the Ti-In-Pb compound Ti6InPb (space group No. 187) was studied in LDA, where its enthalpy of formation equals -0.19 eV atom⁻¹. Measurements on CrSb (P63/mmc) find an ordered moment of 2.7 μB (B8_1 (NiAs type), for Cr, given as 2S, below Neel point, neutron diffraction). NiAs-type chromium antimonide (space group No. 194) was studied in GGA-PBE, where its electronic density of states near the Fermi level (within about 0.2 eV) equals 0.563 states/eV per atom, its mean carrier speed at the Fermi energy equals 4.640 10⁵ m/s, its spin polarisation in the vicinity of the Fermi level equals 30.72 % and its largest on-site spin moment equals 2.843 Bohr magnetons. Ge2C (space group No. 139) was studied in r²SCAN, where its mean carrier speed at the Fermi energy equals 9.275 10⁵ m/s. Ca2OsH6 (calcium osmium hydride) (space group No. 225) (+2% equibiaxial strain in (110), other strain components zero) was studied in GGA-PBE, where its calculated E_gap equals 2.66 eV. Within MACE-MPA-0 (machine-learned potential), the Nb-Cu compound NbCu (space group No. 187) is found to have an enthalpy of formation of 0.31 eV atom⁻¹. Within PET-OMat-S (machine-learned potential), antiperovskite Cr3GaN is found to have a volume per atom of 11.2 Å^3/atom. ScGe2SbTe5 (space group No. 156) (under biaxial strain of -1.5% in the (0001) plane) was studied in LDA, where its reciprocal of the direction-averaged inverse hole effective mass equals 0.125 m_e. Ge3Si3N8 (space group No. 146) was studied in PET-OMat-S (machine-learned potential), where its bulk modulus B equals 217 GPa. Within PET-MAD-S 1.6 (machine-learned potential), InY3Al2N6 (indium yttrium aluminum nitride) (space group No. 8) is found to have a bulk modulus B of 121 GPa. Within BLYP, CdMnSe2 (cadmium manganese selenide) (space group No. 160) (remark: not the ground state) is found to have a magnetization M of 1.25 μB/atom. Within GGA-PBEsol, SrGa2S4 (strontium thiogallate) (space group No. 66) is found to have a density of 3.633 g cm⁻³, a mean nearest-neighbor separation of 2.405 angstrom, a cell length a of 6.019 angstrom, a b lattice parameter of 10.35 angstrom, a cell parameter along the c axis of 10.43 angstrom and an average Sr-site bond length (8 nearest neighbors) of 3.091 angstrom. the Al-V compound AlV (space group No. 187) was studied in rVV10, where its volume per atom equals 14.5 Å^3/atom. Within AM05, Hf2Au (space group I4/mmm) is found to have an electronic density of states near the Fermi level (within about 0.2 eV) of 0.358 states/eV per atom and a mean carrier speed at the Fermi energy of 5.068 10⁵ m/s. Pd2NiPtGe4 (space group Pm) (-0.8% biaxial strain in the (001) plane) was studied in LDA, where its electronic density of states near the Fermi level (within about 0.2 eV) equals 0.321 states/eV per atom, its E_strain equals 1.184 meV per atom and its average in-plane normal stress (+ tensile, − compressive) equals -1.569 GPa. Within PET-OMat-S (machine-learned potential), HfZrO4 (space group Pc) (at 10 GPa) is found to have a volume per atom of 11.1 Å^3/atom. Within GGA-PBEsol, MgSnO3 (magnesium metastannate) (space group No. 12) is found to have a density of 5.149 g cm⁻³, a mean nearest-neighbor separation of 1.964 angstrom, a cell length a of 12.69 angstrom, a b lattice parameter of 3.227 angstrom, a cell parameter along the c axis of 6.244 angstrom and a lattice parameter β (conventional cell) of 105.5 °. Within revPBE, SrCaTi2O6 (strontium calcium titanium oxide) (space group No. 63) (remark: doubtful) is found to have a CBM effective mass of 0.69 m_e. Within r²SCAN, Cs2Tl2Br3Cl3 (space group No. 42) (+0.8% [010] uniaxial strain) is found to have a cell length a of 11.17 angstrom, a b lattice parameter of 11.77 angstrom, a cell parameter along the c axis of 11.43 angstrom, a density of 4.514 g cm⁻³, a mean nearest-neighbor separation of 2.960 angstrom and a shortest bond length from Cl to its first coordination sphere of 2.614 angstrom. Within GFN1-xTB (tight binding), ZrTi3O8 (zirconium titanium oxide) (space group No. 71) is found to have a volume per atom of 9.8 Å^3/atom. Within GGA-PBE, CuAu-ordered AlGaAs2 (space group P-4m2) is found to have a calculated E_gap of 1.02 eV. Within PET-MAD-S 1.6 (machine-learned potential), TiHfSe4 (titanium hafnium selenide) (space group No. 74) is found to have a bulk modulus B of 44 GPa. Within r²SCAN, a freestanding sheet of Sb4Se5S (+0.8% in-plane uniaxial strain perpendicular to the shortest lattice vector) is found to have an electron affinity (EA) of 4.59 eV. the Ni-Pd compound NiPd (space group No. 12) was studied in EAM (force field) (remark: without LO-TO splitting), where its highest-frequency Γ mode without LO–TO splitting equals 253 cm-1. In3P2As (space group No. 44) was studied in GGA-PBEsol, where its volume per atom equals 26.3 Å^3/atom. trigonal tellurium (+1% equibiaxial strain in (0001), other strain components zero) was studied in GGA-PBE, where its mean nearest-neighbor separation equals 2.885 angstrom, its shortest bond length from Te to its first coordination sphere equals 2.885 angstrom and its distance from Te to its farthest first-shell neighbor equals 2.885 angstrom. Within RPBE, zinc-blende aluminum phosphide (space group No. 216) is found to have a volume per atom of 21.3 Å^3/atom. Cu (copper) (under biaxial strain of +1% in the (001) plane) was studied in GGA-PBEsol (remark: doubtful: the differences between the cells may be largely numerical noise or rounding), where its electronic density of states near the Fermi level (within about 0.2 eV) equals 0.299 states/eV per atom. SnGe2SiO8 (space group No. 2) (under biaxial strain of -1% in the (001) plane) was studied in GGA-PBEsol, where its cell length a equals 4.430 angstrom, its b lattice parameter equals 5.249 angstrom, its cell parameter along the c axis equals 5.324 angstrom, its density equals 6.102 g cm⁻³, its mean nearest-neighbor separation equals 1.837 angstrom and its shortest bond length from O to its first coordination sphere equals 1.778 angstrom. Within GGA-PBEsol, RbFePBr (space group No. 9) (+2% [001] uniaxial strain) (remark: doubtful) is found to have a calculated E_gap of 0.00 eV. SrSe (strontium selenide) (space group No. 225) was studied in GGA-PBEsol, where its reciprocal of the direction-averaged inverse hole effective mass equals 0.394 m_e. Within LDA, TlO4Cl (space group No. 216) (under biaxial strain of +0.75% in the (110) plane) is found to have a calculated smallest valence-to-conduction band gap at the same k-point of 4.574 eV. Within GGA-PBE, PbZrO2Se (space group P4mm) (+2% biaxial strain in the (100) plane) (remark: doubtful) is found to have a CBM effective mass of 0.53 m_e.